First-principles data

SnVMoS6 (P3m1) was studied in rev-vdW-DF2, where its magnetic moment per atom equals 0.1 Bohr magnetons per atom.
Within MGGAC, spinel MgV2O4 (Fd-3m, #227) (remark: not the ground state) is found to have a magnetic moment per atom of 0.6 Bohr magnetons per atom.
rhombohedral SrBi3Fe3TiO12 (R3, #146) was studied in BEEF-vdW, where its magnetic moment per atom equals 0.7 Bohr magnetons per atom.
trigonal Mn2Rh3Bi (P-3m1, #164) was studied in AM05, where its magnetic moment per atom equals 1.5 Bohr magnetons per atom.
tetragonal Ti2RuNi2Pt5 (P4/mmm, #123) was studied in DFT-PBEsol, where its magnetic moment per atom equals 0.1 Bohr magnetons per atom.
orthorhombic MoCo3 (Pmmn, #59) was studied in DFT-PBEsol, where its magnetic moment per atom equals 0.3 Bohr magnetons per atom.
Within BEEF-vdW, rhombohedral Fe3Co2Al3 (R3m, #160) (under an applied pressure of 9 GPa) is found to have a magnetic moment per atom of 0.4 Bohr magnetons per atom.
Ti2CrIr2CuGa2 (P-4m2) (+1% uniaxial strain along [100]) was studied in DFT-PBEsol, where its magnetic moment per atom equals 0.1 Bohr magnetons per atom.
tetragonal VTaGe (I4/mmm, #139) (lattice parameters set to HfTaGe values) was studied in SCAN+rVV10, where its magnetic moment per atom equals 0.7 Bohr magnetons per atom.
monoclinic Pb2NiWO6 (lead nickel tungstate) (C2/m, #12) was studied in DFT-r2SCAN, where its magnetic moment per atom equals 0.2 Bohr magnetons per atom.
Within DFT-PBEsol, Cr4Al3 (I4/mmm) (+0.8% biaxial strain in the (001) plane) is found to have a magnetic moment per atom of 0.1 Bohr magnetons per atom.
cubic Tl2NaSmCl6 (Fm-3m, #225) was studied in WC, where its magnetic moment per atom equals 0.5 Bohr magnetons per atom.
Within DFT-r2SCAN, TiW2CrCo8 (P3m1) is found to have a magnetic moment per atom of 1.4 Bohr magnetons per atom.
Within DFT-r2SCAN, orthorhombic Mn5Co6Zn (Cmmm, #65) is found to have a magnetic moment per atom of 1.6 Bohr magnetons per atom.
Within DFT-HSE06, B2 iron monoaluminide ([110] axis strained uniaxially by +1%) (remark: doubtful: the cells may be in different spin or electronic states, so their differences needn't come from the stated change) is found to have a magnetic moment per atom of 0.5 Bohr magnetons per atom.
Within OFR2, orthorhombic FeCo6Pd (Pmm2, #25) is found to have a magnetic moment per atom of 1.6 Bohr magnetons per atom.